Crystal	Symmetry	Case	expt.	Theory	Calculated Eg [eV]
YThCoC2	I4mm	-	-	r²SCAN	0.0
AlIn2Te3	No. 12	-	-	HSE	1.5
CoBiYS5	No. 1	-	-	r2SCAN+rVV10	0.7
Ga4Mg4AgK2NOF24	No. 6	start: HSE06	-	GW (G0W0 from HSE06)	6.5
MnCoCdLi3Rb3Se6	No. 12	-	-	HSE	2.3
GaTe3Cl4	P1	-	-	r2SCAN+rVV10	1.3
InScRb2F6	No. 225	-	-	HSE	4.8
AcBaGe3	No. 69	-	-	HSE	0.0
As2Te3	No. 199	-	As2Te3 (amorphous): optical gap 0.82 eV (298 K, Tauc extrapolation, quadratic law, optical absorption)	HSE	1.9
EuRbS2	No. 166	-	-	HSE	1.0
Fe2Cs3Br9	No. 167	-	-	HSE	2.7
MoTiCrO6	No. 102	-	-	r2SCANh	1.2